First-principles data

Calculations on initially bare rutile GeO2(110), after replacing 1.9 O per nm² by 2 F each (1.07 nm² cell) with r²SCAN+rVV10 (remark: from a provisional projection; sensitive to the slab's thickness) yield a bond-averaged F-Ge ICOHP for added F atoms with Ge coordination number 2 of -4.39 eV and a ⟨ICOBI⟩(F–Ge), added F, CN_Ge = 2 of 0.37.